Simulation summary

We ran HSE06 on Li2BaSrSb2 (#164) and found that its calculated minimum direct energy gap is 1.548 eV. When 4H-Ge is calculated with r²SCAN0, the calculated minimum direct energy gap is 1.375 eV. We ran PBEsol on InAl3P3As (#25) (at 4.5 GPa) and found that its calculated minimum direct energy gap is 1.357 eV. We ran PBEsol on RbKZn2Sb2 (#164) and found that its calculated minimum direct energy gap is 0.576 eV. We ran LDA on LiCuSc2Se4 (#121) (+5.4% shear strain between [100] and [001]) and found that its calculated minimum direct energy gap is 1.531 eV. We ran r²SCAN on B2NP (#115) and found that its calculated minimum direct energy gap is 0.704 eV. When Cd3Zn2Se2Te3 (R3m) (+1.5% biaxial strain in the (0001) plane, other dimensions held) is calculated with HSE06, the calculated minimum direct energy gap is 1.182 eV, the elastic strain energy is 4.452 meV/atom and the average in-plane stress (tensile positive) is 1.524 GPa. We ran HSE06 on beta-Ge3N4 (#176) (at 5 GPa) and found that its calculated minimum direct energy gap is 4.112 eV. When In2O3 (R-3) (+1.5% shear strain between [11-20] and [1-100]) is calculated with GW (G0W0 from HSE06), the calculated minimum direct energy gap is 3.037 eV. In the lab, unstrained In2O3 (cubic, Ia-3) shows a band gap of 2.8 eV (direct). We ran HSE06 on RbKCaH4 (#107) (+1.8% shear strain between [001] and [100]) and found that its calculated minimum direct energy gap is 4.519 eV, its elastic strain energy is 0.252 meV/atom and its τ is 0.218 GPa. We ran HSE06 on Ga3AlP2Sb2 (R3m) (-1.2% uniaxial strain along [11-20]) and found that its calculated minimum direct energy gap is 0.188 eV. We ran HISS+SOC on Cd3HgSTe3 (P3m1) and found that its calculated minimum direct energy gap is 0.645 eV. We ran PBE0 on SrAl2Se4 (#97) (on the lattice of CaAl2Se4) and found that its calculated minimum direct energy gap is 4.896 eV. When Zn2SiO4-III (Pnma) is calculated with DD-PBE0, the calculated minimum direct energy gap is 6.300 eV. When Zn2SiO4 (willemite, R-3) is measured, the band gap is 5.4 eV. When NaBa2AgBr6 (#146) is calculated with PBEsol, the calculated minimum direct energy gap is 2.921 eV. When MgMoN2 (P63mc) is calculated with AM05 (remark: doubtful: the gap is so narrow that the bands may be crossed or inverted), the calculated minimum direct energy gap is 1.238 eV.